Computed values

Task: estimate the DFT (r2SCAN) result for the (010) facet of Mn2 Os3 Si1 (Immm) (slab: large).
Answer: N adsorption energy (r2SCAN) -1.47 eV, O adsorption energy (r2SCAN) -0.48 eV and r²SCAN adsorption energy difference ΔE_N* − ΔE_O* -1.00 eV